crystal & space group & system & functional & remark & result \\
\hline
CsRb & - & (010) film, about 13 Å thick (on the ordered crystal's own axes), with Ba for the outermost Cs & DFT-PBEsol & - & work function Φ 2.38 eV \\
InBNSb & R3m & neutral Sb-on-In antisite, 28-atom cell & optB88-vdW & - & density of electronic states g(E) within roughly 0.4 eV on either side of the Fermi level 0.170 states/eV per atom \\
Nb-Al compound NbAl$_{12}$ & Im-3 & - & DFT (LDA) & doubtful & density of electronic states g(E) within roughly 0.4 eV on either side of the Fermi level 0.463 states/eV per atom \\
TiGaSb (titanium gallium antimonide) & Fdd2 & (100) face, film 5.3 angstroms in thickness & DFT (LDA) & - & γ$_{surf}$ 0.98 J m⁻² \\
GeNiPdSi & P2$_1$/m & (010) face, film 6.9 angstroms in thickness & r²SCAN+rVV10 & - & γ$_{surf}$ 1.76 J m⁻² \\
In2Ga2PSbAs2 & C2 & - & revPBE & doubtful: it includes the strain energy of another functional's geometry & formation enthalpy -0.24 eV/atom \\
LaNi2Si & R-3m & (11-20) surface, 6.0 Å film & PET-MAD-S 1.6 (machine-learned potential) & - & γ$_{surf}$ 1.52 J m⁻² \\
CoNiB$_2$ (cobalt nickel boride) & Amm2 & (010) face, film 4.3 angstroms in thickness & DFT-PBEsol & - & avg. NN distance r$_{NN}$ 1.921 Å; height difference between the highest and lowest nuclei in the film 2.796 Å; shortest interatomic contact 1.776 Å \\